Calculated properties

Tl3SmY2Se6 (C2/m, No. 12) / r2SCAN+rVV10 / effective mass of holes along c* 0.17 m_e / effective hole mass parallel to a 0.43 m_e / hole eff. mass (b direction) 0.43 m_e
Ba3PbHf2O9 (P-3m1, No. 164) / r2SCAN / hole effective mass mh* in the (001) plane 2.1 m_e / hole eff. mass (c direction) 2.2 m_e
AgCu2PS4 (I-42m, No. 121) / r2SCAN / hole effective mass mh* in the (001) plane 1.1 m_e / hole eff. mass (c direction) 0.94 m_e
LiBaBiCl6 (P312, No. 149) / r2SCAN+rVV10 / hole effective mass mh* in the (001) plane 12 m_e / hole eff. mass (c direction) 4.4 m_e
RbTmZnTe3 (Cmcm, No. 63) / r2SCAN+rVV10 / effective hole mass parallel to a 0.18 m_e / hole eff. mass (c direction) 1.2 m_e / hole eff. mass (b direction) 2.1 m_e
SmCdB5O10 (P21/c, No. 14) / r2SCAN / hole effective mass at 20° from the a* axis 7.8 m_e / hole eff. mass (b direction) 9.7 m_e / hole effective mass along [10−1] 15 m_e
RbLi6(BO3)2F (Pnma) / r2SCAN / effective hole mass parallel to a 1.6 m_e / hole eff. mass (c direction) 3.9 m_e
Rb2Ga2As2O7 (P-3m1, No. 164) / r2SCAN / hole effective mass mh* in the (001) plane 9.2 m_e / hole eff. mass (c direction) 5.3 m_e